{"compound": "tetragonal PtCo2Pd", "space_group": "P4mm", "system": "lattice parameters set to FeCo2Pd values", "method": "DFT-PBEsol", "remark": "without LO-TO splitting", "ω_max(Γ) [cm⁻¹]": 313}
{"compound": "hexagonal Ti3MgN2", "space_group": "P63/mmc", "method": "DFT-PBEsol", "elastic modulus C33 [GPa]": 230.8, "elastic modulus C44 [GPa]": 72.54, "ν_H": 0.220, "longitudinal sound velocity v_l (polycrystalline) [km s⁻¹]": 7.889, "aggregate shear-wave velocity V_S [km s⁻¹]": 4.729, "Debye temperature (elastic) [K]": 667.9}
{"compound": "Hg3SeTe2", "space_group": "I-4m2", "system": "-2.25% uniaxial strain along [100], other dimensions held", "method": "DFT (r2SCAN)", "lowest optical phonon frequency at Γ (imaginary shown as negative) [cm⁻¹]": 11.45}
{"compound": "ReB2-type RuB2", "space_group": "P63/mmc", "method": "r²SCAN+SOC", "density of states N(E) averaged over approximately E_F ± 0.2 eV [states/eV per atom]": 0.336}
{"compound": "tetragonal GaB4P4Sb", "space_group": "I-4", "method": "DFT-PBEsol", "lowest optical phonon frequency at Γ (imaginary shown as negative) [cm⁻¹]": 165.3, "average electronic part of the relative permittivity": 11.16, "average κ_L at room temperature [W/m·K]": 84.30, "in-plane (⊥ c) lattice thermal conductivity at room temperature [W/m·K]": 80.73, "lattice contribution to the c-axis thermal conductivity at room temperature [W/m·K]": 91.44, "average lattice thermal conductivity of the isotopically pure crystal at room temperature [W/m·K]": 88.80}
{"compound": "tetragonal WPt2In", "space_group": "P4/mmm", "method": "DFT (r2SCAN)", "density of states N(E) averaged over approximately E_F ± 0.2 eV [states/eV per atom]": 0.582, "ħω_p (directional average) [eV]": 5.642, "ħω_p,ab [eV]": 5.633, "Drude plasma frequency for light polarized along c [eV]": 5.658, "⟨ρλ⟩ (orientational average) [10⁻¹⁶ Ω m²]": 10.86, "(ρλ)_ab [10⁻¹⁶ Ω m²]": 10.92}
{"compound": "CaGa2S2Te2", "space_group": "C2", "method": "r²SCAN+D3(BJ)-ATM", "static dielectric constant ε_0": 10.8}
{"compound": "BeCd2ZnTe4", "space_group": "R3m", "system": "+2% biaxial strain in the (0001) plane", "method": "PET-OMAD-S (machine-learned potential)", "lowest optical phonon frequency at Γ (imaginary shown as negative) [cm⁻¹]": 27.08}
{"compound": "orthorhombic B3N2P", "space_group": "Imm2", "system": "under biaxial strain of -0.5% in the (100) plane", "method": "SCAN+rVV10", "E_strained − E_unstrained [meV/atom]": 1.016, "direction-averaged in-plane stress σ_ip (positive for tension) [GPa]": -3.898}
{"compound": "InGaAl2P4", "space_group": "P-42m", "system": "+2.4% uniaxial strain along [001]", "method": "TM", "cell volume per atom [Å^3/atom]": 21.5}
{"compound": "Be4SO3", "space_group": "Amm2", "system": "+2% biaxial strain in the (001) plane", "method": "r²SCAN+D3(BJ)", "static dielectric constant ε_0": 9.3}
{"compound": "Ag3VSe4", "space_group": "P-43m", "method": "DFT-PBEsol", "remark": "doubtful", "electron effective mass [m_e]": 3.60}
{"compound": "La2Al2TeSe3", "space_group": "Pm", "method": "r²SCAN+SOC", "harmonic mean of the directional hole effective masses [m_e]": 0.325}
{"compound": "monoclinic IrCu2Al", "space_group": "P2/m", "method": "DFT (LDA)", "cell volume per atom [Å^3/atom]": 12.4}
{"compound": "orthorhombic PbLaAgSeTe2", "space_group": "Cmcm", "method": "PET-OMAD-S (machine-learned potential)", "lowest optical phonon frequency at Γ (imaginary shown as negative) [cm⁻¹]": 18.20}
{"compound": "SnZnSe2", "space_group": "R3m", "system": "at 2 GPa", "method": "r²SCAN+D3(BJ)", "lowest optical phonon frequency at Γ (imaginary shown as negative) [cm⁻¹]": 39.55}